{"formula": "LiOH", "sg": "P4/nmm", "case": "two-dimensional (2D) nanosheet, 3 layers", "xc": "HSE06@PBE", "E_vac − E_VBM [eV]": 6.39}
{"formula": "ordered In0.75Ga0.25Se", "sg": "I-42m", "xc": "HSE", "remark": "doubtful: the step to a band edge, which was taken from another method's bands, may not hold here", "calculated E_gap [eV]": 0.00}